Formula  Space group  Case  Theory  Remark  Result
CuIn3P2Te2  P-4m2  Si-for-P substitution (Si_P), 1 out of 8  DFT-HSE06  -  computed widest gap near the Fermi level 0.800 eV; computed gap between filled and empty levels 0.000 eV
Cs3MnH5  I4/mcm  neutral native H interstitial (H_i), 36-atom host supercell  DFT-r2SCAN  -  largest shift of a host atom 0.617 Å
AgInGa5  P4/mmm  Pd-for-Ag substitution (Pd_Ag), 1 out of 8  DFT-PBEsol  -  substitution energy -1.16 eV
orthorhombic TiNiSi  -  neutral antisite Ni on the Ti sublattice (Ni_Ti), 24-atom host supercell  DFT-r2SCAN  -  mean outward shift of the defect site's first shell of neighbours -0.026 Å; largest shift of a host atom 0.091 Å
Ba2Au3Ge  Pmm2  -  PET-OMAD-S (machine-learned potential)  -  formation energy -0.64 eV per atom
Ir3PtGe4  Pm  neutral Ir vacancy (site 1 of 3), 32-atom cell, from the pure elements  DFT-PBEsol  -  formation energy 0.80 eV
UPd2Al3  P6/mmm  neutral missing Al atom (v_Al), 36-atom host supercell  DFT (LDA)  not the ground state  density of states within about 0.4 eV of the Fermi level 1.458 states/eV per atom; spin polarisation near the Fermi level 58.35 %; net spin moment of the cell 11.52 μB; largest spin moment on one atom 1.793 μB
FePd4  I4/m  -  DFT-PBEsol  -  bulk modulus 199 GPa
Ti3VTe8  R-3m  sheet, 2-layer  r2SCAN+D3(BJ)  -  density of states within about 0.2 eV of the Fermi level 0.508 states/eV per atom; spin polarisation near the Fermi level 53.54 %; largest spin moment on one atom 1.851 μB
MgZn5O6  P2  neutral missing Zn atom (v_Zn) (site 3 of 3), 24-atom host supercell  DFT-HSE06  -  computed widest gap near the Fermi level 1.515 eV; computed gap between filled and empty levels 0.767 eV; net spin moment of the cell 1.999 μB; largest spin moment on one atom 0.423 μB
YSc3Al2N6  Pm  -  DFT-PBEsol  -  formation energy -1.65 eV per atom
Re3Fe3AlGa  Fmmm  -  optPBE-vdW  doubtful: it includes the strain energy of another functional's geometry  formation energy 0.07 eV per atom
La5CS4  I4/m  -  r2SCAN+SOC  -  density of states within about 0.2 eV of the Fermi level 0.426 states/eV per atom
Au9CuIn2  P4/mmm  Hg-for-Au substitution (Hg_Au) (site 3 of 4), 1 out of 18  MACE-MPA-0 (machine-learned potential)  -  substitution energy 0.56 eV
Cs2AgBi  Cmcm  -  DFT-HSE06  -  computed band gap 1.32 eV
Sr5Ca3Si4  Pm  neutral missing Sr atom (v_Sr) (site 1 of 5), 24-atom host supercell  TASK  doubtful: differences from other cells or methods may come from unequal k-meshes, smearings or other settings  largest spin moment on one atom 0.194 μB
Ba6FeCoC8  P-1  -  DFT-PBEsol  -  magnetic moment 0.07 μB per atom
K3Ni2F7  I4/mmm  -  PBEsol+DMFT  not the ground state  largest lasting moment of a d shell in the paramagnet 1.929 μB; largest instantaneous moment of a d shell 1.946 μB
Mo5Se8Te2  -  neutral missing Se atom (v_Se) (site 7 of 8) in a sheet, 30-atom host supercell  HSE06@PBE  -  computed widest gap near the Fermi level 1.292 eV; computed gap between filled and empty levels 1.292 eV
Zr3TiSe8  R-3m  -  HISS  -  computed band gap 0.94 eV
Fe2NiTe2  Ibam  sheet, 2-layer  rVV10  -  magnetic moment 1.00 μB per atom
Ge2SeTe  Cm  -  DFT-HSE06  -  shortest distance between two atoms 2.631 Å
Fe4Pd4Ni  I4/mmm  (001) surface, 5.4 Å film  DFT-HSE06  doubtful: the run may have ended in a false, metastable or unconverged electronic or spin state  density of states within about 0.2 eV of the Fermi level 0.307 states/eV per atom; spin polarisation near the Fermi level -14.12 %
Ca2PtSi  R3m  neutral antisite Si on the Pt sublattice (Si_Pt), 28-atom host supercell  DFT-r2SCAN  -  density of states within about 0.4 eV of the Fermi level 0.592 states/eV per atom
HfZrCoSi2  I-4m2  -  DFT-r2SCAN  -  transverse speed of sound in a polycrystal 2.425 km/s; elastic Debye temperature 318.1 K
Ta2WCN2  P1  S-for-N substitution (S_N) (site 2 of 2), 1 out of 12  r2SCAN+rVV10  -  density of states within about 0.4 eV of the Fermi level 0.192 states/eV per atom
La3Al4Si6  P-3m1  neutral Al vacancy (site 1 of 2), 52-atom cell, from the pure elements  r2SCAN-L  doubtful: it includes the strain energy of another functional's geometry  formation energy 1.14 eV
Ni10Au2In3Co  Pmmm  -  DFT-PBEsol  -  bulk modulus 180 GPa
AuOCl  R-3  H-for-O substitution (H_O), 1 out of 12  SevenNet-l3i5 (machine-learned potential)  -  substitution energy 0.99 eV
Sn3Ge2  C2  neutral Sn vacancy (site 6 of 6), 30-atom cell  HSEsol  -  density of states within about 0.4 eV of the Fermi level 0.227 states/eV per atom
beta-CuCNS  P6_3mc  In-for-Cu substitution (In_Cu), 1 out of 18  DFT-r2SCAN  -  mean distance from the doped site to its nearest neighbour 2.467 Å; change in volume per atom 1.761 %
PtAgBi2O6  R3  neutral missing O atom (v_O) (4-fold site), 30-atom cell, μi = μi(pure element)  DFT-PBEsol  -  formation energy 1.65 eV